{"compound": "tetragonal Cs2PtF4", "space_group": "P4/mmm", "method": "HSE06", "computed band gap [eV]": 4.43}
{"compound": "LaLuSe3", "space_group": "Cmcm", "method": "HSE06", "computed band gap [eV]": 1.17}
{"compound": "orthorhombic BaCu2Te2", "space_group": "Pnma", "method": "HSE06", "computed band gap [eV]": 1.29}
{"compound": "RbCdBr3", "space_group": "Pnma", "method": "r²SCAN+rVV10", "computed band gap [eV]": 3.47}